At the BLYP level, manganese hexafluorotitanate (#2) (remark: doubtful) shows a directionally averaged hole effective mass (harmonic mean) of 1.589 mₑ.
At the GGA-PBEsol level, Na2MgTiS4 (I-42m) shows a directionally averaged hole effective mass (harmonic mean) of 0.858 mₑ, a Hill shear modulus of 10.02 GPa, an aggregate Young's modulus Y (VRH) of 27.37 GPa, a second-order elastic constant C11 of 47.28 GPa and a second-order elastic constant C12 of 24.99 GPa.
According to r2SCAN meta-GGA, ordered CuIn0.25Ga0.25Al0.5S2 (#38) (+2% uniaxial strain along [100], other dimensions held) has a directionally averaged hole effective mass (harmonic mean) of 0.610 mₑ, an E_strain of 3.161 meV per atom and a stress along the uniaxial loading direction (positive for tension) of 2.818 GPa.
According to HSE06 hybrid DFT, ilmenite-type lithium niobate (+0.75% uniaxial strain along [1-100]) (remark: doubtful) has a directionally averaged hole effective mass (harmonic mean) of 1.688 mₑ.
At the rVV10 level, C6H2B2Cl2Se4 (#2) (-2% biaxial strain in the (001) plane) (remark: doubtful) shows a directionally averaged hole effective mass (harmonic mean) of 2.356 mₑ.
At the rev-vdW-DF2 level, selenium dioxide (#19) (+2.4% shear strain between [100] and [001]) (remark: doubtful) shows a directionally averaged hole effective mass (harmonic mean) of 3.733 mₑ.
According to GGA-PBEsol, cubic K2TeBr6 (Fm-3m) has a directionally averaged hole effective mass (harmonic mean) of 1.560 mₑ.
At the GGA-PBEsol level, zirconium germanate (#141) shows a directionally averaged hole effective mass (harmonic mean) of 2.347 mₑ, a Hill shear modulus of 84.72 GPa, an aggregate Young's modulus Y (VRH) of 223.4 GPa, a second-order elastic constant C11 of 356.2 GPa and a second-order elastic constant C12 of 79.51 GPa.